Relaxed structures from a DFT study of an O vacancy near the interface of monoclinic ZrO2(001) on amorphous SiO2

They can include metastable forms and reference structures, such as a clean host or a free molecule. Learned potentials proposed many of the starting structures, and made any amorphous part.

A periodic cell (O355Si78Zr100, charge -1, net moment 1 μB), relaxed in HSE06:
533
Lattice="11.6852 11.6515 0 -11.4247 11.6515 0 0 0 26.6745" pbc="T T T"
O -0.938 1.819 0.144
O 0.546 4.071 0.071
O -3.519 8.902 0.128
O 8 8.874 0.116
O -8.062 11.406 0.114
O 3.51 11.437 0.113
O -0.804 13.497 0.149
O 0.689 15.775 0.091
O 3.015 20.358 0.127
O 1.219 6.851 0.218
O 2.936 8.722 0.163
O 1.308 18.456 0.233
O -5.2 15.858 0.352
O 6.388 15.852 0.36
O 0.624 9.416 0.521
O -8.611 13.941 0.518
O 2.949 13.969 0.542
O 0.719 21.031 0.544
O -1.801 5.342 0.564
O -1.683 16.998 0.554
Zr -5.783 11.494 0.682
Zr 5.763 11.479 0.692
O -3.895 11.92 0.652
O 7.652 11.921 0.661
O -6.08 7.107 0.815
O 5.364 7.04 0.947
Zr -1.432 9.066 1.01
Zr 3.689 18.49 1.019
Zr -1.364 20.722 1.012
Zr 3.373 6.715 1.14
Zr 0.82 2.261 1.275
Zr -3.69 4.523 1.287
Zr 0.95 13.908 1.278
Zr -3.592 16.163 1.278
Zr -2.215 12.439 1.438
Zr 9.335 12.445 1.44
Zr -6.639 14.878 1.422
Zr 4.937 14.882 1.433
Zr 0.228 5.622 1.594
Zr -9.122 10.187 1.584
Zr 2.463 10.191 1.598
Zr 0.271 17.29 1.622
Zr 6.801 8.007 1.665
Zr -4.669 8.057 1.698
O -10.207 11.973 1.815
O 1.364 11.993 1.826
O -3.03 14.352 1.846
O 3.822 16.592 1.811
O -5.625 9.819 1.918
O 5.905 9.814 1.909
O 8.528 14.359 1.855
O -0.695 19.066 2.046
O -0.77 7.43 2.051
O -1.342 10.791 2.44
O 10.201 10.786 2.431
O -5.917 13.107 2.392
O 5.652 13.14 2.401
O -3.747 6.224 2.492
O -3.634 17.864 2.473
O 0.907 3.793 2.607
O -8.241 8.451 2.609
O 1.052 15.476 2.586
O 3.306 8.497 2.665
O -2.836 8.728 2.747
O 8.692 8.732 2.747
O -0.636 1.752 2.783
O -7.658 11.05 2.822
O 3.918 11.079 2.827
O -0.495 13.416 2.786
O 1.871 17.979 2.836
O 1.813 6.369 2.854
O -5.047 15.672 2.868
O 6.509 15.7 2.877
O -7.822 14.566 3.219
O -1.117 5.17 3.276
O 1.254 9.842 3.303
O -3.221 12.208 3.314
O 8.336 12.22 3.323
O 3.697 14.535 3.266
O -1.012 16.818 3.262
O 1.392 21.479 3.307
O -5.615 7.653 3.524
O 5.972 7.678 3.575
Zr 2.694 4.663 3.731
Zr -1.93 7.026 3.736
Zr -11.2 11.666 3.697
Zr 0.364 11.663 3.7
Zr -4.205 13.96 3.733
Zr 7.349 13.969 3.739
Zr 2.794 16.315 3.743
Zr -1.865 18.689 3.742
Zr -6.664 9.439 3.781
Zr 4.895 9.44 3.793
Zr -7.41 12.735 4.031
Zr -2.799 10.388 4.123
Zr 8.743 10.389 4.114
Zr 4.145 12.732 4.06
Zr -0.6 3.401 4.19
Zr -5.168 5.753 4.203
Zr 1.822 8.033 4.184
Zr -0.473 15.047 4.192
Zr -5.085 17.399 4.179
Zr 1.917 19.666 4.161
O -9.461 12.468 4.433
O -4.824 10.106 4.502
O 6.727 10.14 4.502
O 2.096 12.452 4.463
O 4.508 17.084 4.525
O -2.618 3.063 4.559
O 4.375 5.4 4.583
O -0.208 7.625 4.62
O -2.481 14.706 4.552
O -0.104 19.267 4.603
O 10.621 10.647 5.073
O -0.93 10.664 5.083
O -5.529 12.986 5.061
O 6.033 13 5.076
O 1.441 15.333 5.145
O -3.165 17.635 5.136
O 1.286 3.662 5.165
O -3.275 5.996 5.154
O -7.89 8.335 5.194
O 3.689 8.33 5.232
O -0.295 1.464 5.384
O -2.494 8.454 5.42
O -7.116 10.813 5.384
O 4.44 10.816 5.4
O -0.161 13.137 5.391
O -4.747 15.445 5.434
O 6.807 15.467 5.44
O -2.384 20.097 5.413
O 2.096 6.144 5.478
O 2.236 17.778 5.45
O 3.755 13.741 5.945
O -7.803 13.751 5.913
O -0.981 4.446 6.003
O 1.384 9.082 5.966
O -3.202 11.416 5.954
O 8.356 11.409 5.963
O -0.846 16.09 5.993
O 1.504 20.706 5.952
O 6.004 6.648 6.102
O -5.544 6.669 6.089
Zr 1.612 1.767 6.319
Zr -5.208 11.054 6.33
Zr 6.352 11.056 6.341
Zr 1.746 13.405 6.335
Zr -2.998 4.095 6.393
Zr 3.961 6.408 6.443
Zr -0.597 8.689 6.393
Zr -2.878 15.746 6.384
Zr 4.102 18.066 6.419
Zr -0.481 20.338 6.383
Zr -1.443 12.08 6.739
Zr 10.113 12.075 6.736
Zr -6.071 14.431 6.743
Zr 0.783 5.108 6.818
Zr -3.782 7.414 6.818
Zr -8.42 9.744 6.773
Zr 3.147 9.744 6.795
Zr 5.492 14.434 6.75
Zr 0.909 16.762 6.818
Zr -3.674 19.056 6.811
O -4.76 9.206 7.149
O -9.383 11.548 7.077
O 2.181 11.553 7.099
O 4.424 4.577 7.218
O 6.786 9.202 7.151
O -2.366 13.919 7.186
O 9.191 13.916 7.188
O 4.549 16.236 7.194
O -0.132 6.919 7.292
O -0.007 18.566 7.279
O -0.597 10.382 7.682
O -5.18 12.727 7.689
O 6.377 12.729 7.698
O -0.466 22.028 7.673
O 1.659 3.4 7.765
O -2.923 5.721 7.815
O -7.527 8.041 7.803
O 4.027 8.04 7.832
O 1.786 15.053 7.758
O -2.796 17.371 7.801
O 0.121 1.301 7.999
O -6.711 10.605 7.972
O 4.848 10.606 7.988
O 0.25 12.951 8.005
O -4.329 15.307 8.04
O 7.228 15.309 8.044
O 2.487 5.962 8.099
O -2.106 8.26 8.09
O 2.613 17.619 8.079
O -1.977 19.911 8.084
O 2.151 21.038 8.539
O 2.02 9.386 8.555
O -2.545 11.741 8.553
O 9.013 11.741 8.557
O -7.129 14.099 8.573
O 4.436 14.113 8.583
O -0.322 4.749 8.67
O -4.843 7.097 8.728
O 6.713 7.095 8.734
O -0.192 16.401 8.662
Zr -10.45 11.215 8.918
Zr 1.105 11.214 8.93
Zr -3.444 13.55 8.945
Zr 8.115 13.549 8.949
Zr 3.352 4.245 9.028
Zr -5.831 8.886 8.982
Zr 5.724 8.884 8.995
Zr 3.479 15.903 9.018
Zr -1.231 6.574 9.124
Zr -1.109 18.225 9.116
Zr -6.687 12.262 9.314
Zr 4.869 12.268 9.322
Zr 0.161 2.93 9.416
Zr -2.102 9.933 9.385
Zr 9.452 9.93 9.382
Zr 0.287 14.582 9.416
Zr -4.394 5.262 9.47
Zr 2.516 7.628 9.495
Zr -4.267 16.908 9.466
Zr 2.64 19.282 9.479
O -8.692 11.9 9.712
O 2.864 11.906 9.72
O -4.092 9.606 9.781
O 7.464 9.607 9.785
O -1.835 2.447 9.939
O -1.707 14.097 9.937
O -6.275 16.581 9.928
O 5.277 16.588 9.914
O 0.54 7.171 9.973
O 0.665 18.825 9.959
O -0.227 10.229 10.239
O -0.097 21.881 10.231
O -4.797 12.51 10.29
O 6.759 12.512 10.295
O 2.022 3.208 10.36
O -7.118 7.81 10.428
O 4.444 7.809 10.446
O 2.152 14.863 10.354
O -2.412 17.07 10.436
O -2.542 5.428 10.453
O 0.48 0.994 10.606
O -6.358 10.305 10.561
O 5.198 10.306 10.571
O 0.609 12.647 10.612
O -4.022 14.968 10.577
O 7.536 14.971 10.579
O 2.867 5.635 10.687
O 2.992 17.289 10.673
O -1.77 7.963 10.801
O -1.645 19.611 10.798
O -7.074 13.289 11.108
O 4.482 13.289 11.114
O 2.249 20.577 11.142
O 2.122 8.925 11.155
O -2.52 11.05 11.183
O 9.035 11.05 11.183
O -0.221 3.915 11.304
O -0.093 15.568 11.299
Zr -2.268 3.664 11.64
O -4.806 6.196 11.586
Zr -9.085 12.866 11.578
Zr 2.47 12.866 11.583
Zr -2.143 15.315 11.636
O -4.67 17.845 11.598
Zr 4.753 5.973 11.681
Zr -4.432 10.541 11.656
Zr 7.123 10.546 11.66
Zr 4.878 17.628 11.668
Zr 0.113 8.322 11.765
Zr -5.252 13.875 11.825
Zr 6.306 13.879 11.827
Zr 0.24 19.974 11.755
Zr -7.688 9.547 11.927
Zr 3.871 9.547 11.94
Zr -0.725 11.633 11.884
Zr 10.83 11.633 11.877
Zr 1.569 4.629 12.076
Zr 1.697 16.282 12.068
O -3.95 8.84 12.435
O 7.601 8.845 12.443
O -8.507 11.235 12.384
O 3.048 11.237 12.389
Zr -3.077 7.101 12.453
O -6.388 15.523 12.55
O 5.167 15.529 12.54
Zr -2.951 18.759 12.465
O 1.473 6.938 12.613
O 1.599 18.589 12.6
O -0.474 9.92 12.742
O -0.344 21.572 12.734
O 2.567 2.913 12.909
O -4.183 12.345 12.928
O 7.374 12.346 12.931
O -1.735 13.3 12.886
O 9.821 13.301 12.884
O 2.698 14.569 12.907
O -7.55 7.795 13.047
O 4.01 7.795 13.059
O -6.057 10.609 13.13
O 5.496 10.614 13.139
O -3.753 14.747 13.086
O 7.803 14.747 13.089
O -1.996 16.637 13.143
O -2.121 4.977 13.153
O -10.747 12.271 13.219
O 0.807 12.272 13.228
O 3.31 5.459 13.317
O -0.987 7.118 13.254
O 3.436 17.111 13.305
O -0.857 18.774 13.254
Si 2.728 6.946 13.626
Si -7.396 14.763 13.593
Si 4.161 14.772 13.587
Si 2.854 18.598 13.615
O 0.478 4.833 13.688
O -6.637 13.252 13.656
O 4.922 13.262 13.657
Si -3.14 13.374 13.697
Si 8.418 13.373 13.698
O 0.605 16.486 13.679
Si -0.88 5.625 13.989
Si -0.752 17.277 13.982
O 1.584 9.876 14.314
Si -6.378 11.704 14.274
Si 5.175 11.714 14.278
O 1.71 21.522 14.307
O -3.401 7.003 14.444
Si -10.743 11.334 14.522
Si 0.81 11.336 14.531
O -3.267 18.667 14.458
O 2.297 7.457 15.106
O -7.624 11.14 15.094
O -0.691 11.061 15.13
O 10.867 11.064 15.125
O 3.925 11.165 15.101
O -7.473 15.224 15.095
O 4.092 15.238 15.088
O 2.421 19.105 15.096
O -3.234 13.348 15.323
O 8.329 13.347 15.324
O -5.291 11.9 15.441
O 6.266 11.905 15.442
O -1.04 5.407 15.591
Si 1.63 8.854 15.586
O -0.921 17.05 15.581
Si 1.752 20.501 15.579
O -2.483 9.142 15.681
O 9.064 9.162 15.694
O -9.925 11.995 15.776
O 1.621 11.998 15.79
Si -3.232 7.701 15.871
Si -3.092 19.363 15.887
O 0.098 8.72 16.064
Si -1.098 9.828 16.111
O 0.221 20.37 16.06
Si -0.967 21.489 16.112
Si -8.637 11.175 16.331
Si 2.915 11.186 16.341
Si -4.535 13.034 16.289
Si 7.026 13.037 16.288
O -4.683 7.901 16.535
O -5.436 14.377 16.529
O 6.128 14.384 16.524
O 6.889 7.89 16.569
Si -6.827 15.231 16.56
Si 4.738 15.239 16.552
O -9.049 9.637 16.696
O 2.513 9.645 16.702
O 4.756 5.141 16.925
O 4.894 16.801 16.917
Si -1.193 5.859 17.132
O -2.429 6.892 17.053
Si -1.046 17.509 17.121
O -2.263 18.565 17.057
O -7.944 14.575 17.515
O 3.623 14.582 17.507
O 0.166 6.583 17.626
O -1.215 10.399 17.601
O 10.357 10.418 17.6
O -8.012 11.927 17.602
O 3.538 11.935 17.616
O 0.334 18.204 17.6
O -6.907 7.728 17.732
O 4.642 7.727 17.717
O -4.201 12.399 17.737
O 7.355 12.4 17.736
Si -5.405 8.355 17.887
Si 6.139 8.355 17.902
Si 4.215 6.189 18.04
O -5.181 9.945 17.984
O 6.358 9.948 17.988
Si 4.363 17.836 18.048
O 2.63 6.091 18.249
O -1.422 4.69 18.274
O -1.292 16.345 18.264
O 2.784 17.722 18.285
Si -8.363 13.298 18.393
Si 3.202 13.316 18.398
O 1.492 1.644 18.739
O 1.633 13.331 18.744
Si -4.474 11.165 18.779
Si 7.078 11.166 18.777
Si 1.186 6.441 18.862
Si 1.327 18.079 18.86
Si -1.418 10.708 19.158
Si 10.135 10.704 19.159
O -4.853 7.74 19.295
O 6.657 7.753 19.328
O 4.968 5.73 19.389
O -3.022 10.808 19.428
O 8.529 10.794 19.418
O 5.145 17.368 19.378
O -0.631 12.07 19.509
O 10.908 12.067 19.536
O 1.261 7.811 19.695
O -7.444 13.361 19.7
O 4.13 13.383 19.7
Si -0.631 16.061 19.749
O 1.386 19.459 19.677
Si -0.747 4.406 19.754
O 0.628 5.264 19.82
O 0.745 16.918 19.824
Si 0.385 1.467 19.912
O -5.552 11.502 19.934
O 6.011 11.517 19.938
Si 0.516 13.131 19.903
O -0.732 9.532 20.044
O -0.265 14.526 20.049
O -0.608 21.173 20.037
O -0.378 2.872 20.05
Si -5.364 6.479 20.166
Si 6.145 6.482 20.187
O -4.127 5.489 20.402
O -4.038 17.142 20.404
O -9.732 10.2 20.513
O 1.829 10.213 20.512
Si 0.715 9.026 20.581
Si 0.839 20.665 20.574
Si -6.594 12.451 20.718
Si 4.97 12.467 20.722
O -1.717 4.839 20.977
O -1.616 16.495 20.959
O 1.316 12.648 21.248
O -10.237 12.634 21.255
O -5.618 13.432 21.532
Si -3.176 5.018 21.619
O -6.023 6.878 21.599
O 5.491 6.86 21.627
Si -9.339 11.318 21.636
Si 2.22 11.337 21.629
O -7.735 11.642 21.579
O 3.822 11.66 21.574
O 5.945 13.432 21.558
Si -3.071 16.673 21.609
O 0.574 8.589 22.138
O -6.186 15.898 22.13
O 5.406 15.917 22.103
O 0.694 20.217 22.128
O -3.667 15.259 22.196
O 7.911 15.253 22.203
Si -5.171 14.674 22.441
Si 6.4 14.686 22.445
Si 5.079 5.747 22.733
Si 5.234 17.417 22.697
O -3.064 17.85 22.746
O -3.183 6.193 22.757
O -9.803 10.683 23.075
O 1.762 10.714 23.073
O 3.742 17.542 23.24
O 3.608 5.904 23.323
Si 0.802 9.442 23.496
Si 0.906 21.07 23.489
O -5.327 14.075 23.945
O -5.463 5.911 23.966
O 6.216 14.138 23.964
O -5.327 17.526 23.977
O -0.524 21.564 24.028
Si -4.047 6.651 24.07
O -0.623 9.922 24.059
Si -3.931 18.298 24.061
O -4.295 8.224 24.319
O 7.221 8.216 24.308
O 1.742 4.656 24.448
O 10.355 12.34 24.439
O -1.175 12.357 24.441
O -0.22 2.976 24.502
O -0.065 14.653 24.52
O 1.878 16.348 24.453
O -3.136 10.475 24.569
O 8.394 10.458 24.56
Si 3.252 5.133 24.717
O 1.421 8.529 24.675
O -7.848 13.035 24.669
O 3.699 13.115 24.682
Si 3.385 16.852 24.672
O 1.485 20.147 24.681
O -0.59 17.182 24.849
O -0.715 5.517 24.853
Si 9.912 10.841 24.887
Si -1.618 10.859 24.901
Si -6.57 14.034 24.962
Si 4.979 14.106 24.988
O -7.228 15.491 24.953
O 4.33 15.576 25.019
Si 0.352 4.35 25.145
Si 0.494 16.035 25.16
Si -0.348 1.6 25.3
Si -0.205 13.275 25.308
O -3.281 6.067 25.372
Si -4.149 9.475 25.362
Si 7.378 9.464 25.355
O -3.158 17.724 25.364
O -10.268 12.701 25.725
O -5.483 10.271 25.775
O 6.056 10.276 25.774
O 1.297 12.733 25.754
O 3.597 17.878 25.844
Si -1.743 6.242 25.87
Si -1.624 17.903 25.859
O 3.492 6.028 25.982
O -1.312 7.759 26.097
Si -8.639 12.727 26.056
Si 2.931 12.765 26.073
O -1.189 19.417 26.093
Si 1.453 8.336 26.279
Si 1.513 19.942 26.284
O -6.138 13.481 26.434
O 5.41 13.518 26.449
O -1.484 10.847 26.516
O 10.047 10.822 26.503
